Calculated properties

When ScAsSe3 (P21/m) is calculated with PET-OMAD-S+D3(BJ) (machine-learned potential), the K0 is 43 GPa.
When tetragonal CuInSn₂ (P4/mmm) is calculated with r²SCAN, the atomic volume is 22.7 Å³ per atom.